First-principles data

At the transition-state theory on HSE06-D3(BJ)//r2SCAN+rVV10 level, the reaction O-H* + MoO2Br2 → O-MoO2Br* + HBr at a full inhibitor layer of (dimethylamino)trimethylsilane (bound by SiMe3(NMe2) + H* → SiC3H9* + C2H7N; 2.8 per nm²), less one molecule per cell, on amorphous SiO2 surface bearing 4.1 OH groups per nm² (1.45 nm² supercell, gas pressure 10 Pa) (remark: not checked against measurements; one patch of a glass that a learned potential made; the slab has a lower form; with estimated vibrations) shows a Arrhenius activation energy of the reaction from the adsorbed state (400 °C) of 0.77 eV, a log10 of the rate constant of the reaction from the adsorbed state in s⁻¹ (400 °C) of 6.9, a log10 of the reverse rate constant in s⁻¹ (400 °C) of 8.6, a Arrhenius activation energy of desorption of the gaseous product (400 °C) of 0.30 eV, a log10 of the rate constant of desorption of the gaseous product in s⁻¹ (400 °C) of 12.4 and a log10 of the reaction probability per collision (400 °C) of -5.8.